Calculated properties

We ran LDA on NiLaCa₂Sr (P4/mmm) and found that its density of states within about 0.2 eV of the Fermi level is 0.794 states/eV per atom.